{"formula": "gas-phase dissociative ionization e⁻ + AlMe(O2CH) → AlMe⁺ + O2CH + 2 e⁻", "xc": "PBE0-D3(BJ)//ωB97X-D3(BJ)", "remark": "not checked against measurements", "thermochemical onset at 0 K [eV]": 11.82}
{"formula": "amorphous Al2O3 with 7.2 OH per nm², carrying the product of MoCl5 → MoCl4* + Cl* (with one of the surface's O pulled off it and onto the Mo in the product's settled form, so that the unit has no bond to the surface)", "case": "H2 adsorbed, A = 1.11 nm², P = 10 Pa", "xc": "transition-state theory on optB88-vdW//r2SCAN+rVV10", "remark": "not checked against measurements; one patch of a glass that a learned potential made; the precursor's own reaction is doubtful; the slab has a lower form", "log10(θ) at adsorption-desorption equilibrium for the intact molecule, 250 °C, reactions ignored": -6.8}
{"formula": "amorphous In2O3", "case": "O atom (neighbours In at 2.05 Å (which has 4 O), In at 2.07 Å (5 O), In at 2.08 Å (5 O)), defect-free, quenched sample 2, 1 eV broadening, energy scale calibrated to ZnO's measured peak", "xc": "r2SCAN with half a core hole", "remark": "such values missed their lab check; a learned potential made the glass", "leading-edge position of the O K-edge XAS at σ_abs = 0.25 Mb [eV]": 531.26, "O K-edge XAS intensity-weighted average energy (IWAE, 528–548 eV) [eV]": 538.44, "photon energy of the 1st of 2 absorption maxima at the oxygen K edge [eV]": 534.1, "position of the 2nd of 2 oxygen K-edge absorption peaks [eV]": 539.2}
{"formula": "OH-terminated m-ZrO₂(1̄11) (4.5 bridging OH nm⁻²)", "case": "surface Zr atom (bonded to 6 O; 1.4 Å below the adsorbate-free surface's top heavy atom) beside intact adsorbed SiMe3(NMe2), adsorbate coverage of 0.75 per nm²", "xc": "r2SCAN+rVV10", "remark": "a bond of the surface opens", "minimum Zr–O bond length [Å]": 1.98, "maximum Zr–O bond length [Å]": 2.22}
{"formula": "CCHCO on Cu(111)", "xc": "RPBE//rev-vdW-DF2", "remark": "the same calculation in rev-vdW-DF2 missed its lab check", "ΔEf (vs. CH₄(g), H₂O(g), H₂(g)) [eV]": 6.88}
{"formula": "unpassivated clean InP(110) surface", "case": "reaction Zn (adatom) + In (top layer) → Zn (top layer) + In (adatom) (an adatom's exchange into the top layer), periodic surface cell, 1.47 nm²", "xc": "RPBE//r2SCAN+rVV10", "remark": "not checked against measurements", "E_rxn [eV]": -0.40}
{"formula": "amorphous Ga-Zn oxide (Ga:Zn = 1:2)", "case": "Zn atom (bonded to 4 O at 1.93 to 2.03 Å), defect-free, quenched sample 1", "xc": "DFT (r2SCAN)", "remark": "such values missed their lab check; a learned potential made the glass", "electric quadrupole interaction constant C_Q(⁶⁷Zn) [MHz]": -15.0, "asymmetry parameter of the nuclear quadrupole interaction": 0.51}
{"formula": "trigonal niobium subnitride (Nb₂N)", "sg": "P3̄1m", "case": "interstitial nickel diffusion", "xc": "HSE06 on r2SCAN geometries", "remark": "not checked against measurements; a hybrid on so coarse a k-mesh is unreliable in a metal", "activation energy for migration within the (001) plane [eV]": 1.53}